GGA-PBEsol run on nitratine (NaNO3) [R-3c], substitutional Si impurity at the N site, 25% Si finished: net spin moment of the cell = 1 μB, largest spin moment on one atom = 0.246 μB
GGA-PBEsol run on GeSi2N4 [Cc], neutral N vacancy (site 4 of 4), 28-atom cell finished: net spin moment of the cell = 1 μB, largest spin moment on one atom = 0.193 μB
LDA run on trigonal InGaP2 [P3m1], substitutional Cd impurity at the In site (site 3 of 3), 1 in 9 (remark: doubtful) finished: net spin moment of the cell = 0.000 μB, largest spin moment on one atom = 0.000 μB
r²SCAN run on monoclinic AlTaO4 [C2/m], substitutional Cl impurity at the O site (site 1 of 4), 1 in 24 finished: net spin moment of the cell = 1 μB, largest spin moment on one atom = 0.170 μB